Formula; Space group; Method; Result
tetragonal TiV4Mn5; #123; r²SCAN; "reflectance dip wavelength 530 nm; reflectivity at the dip 47 %"
tetragonal LiCa2Pt4Ge3; #115; r²SCAN; "mean Bader atomic volume of lithium 3.2 Å³; mean Bader atomic volume of calcium 13.4 Å³; mean Bader atomic volume of platinum 25.5 Å³; mean Bader atomic volume of germanium 16.9 Å³"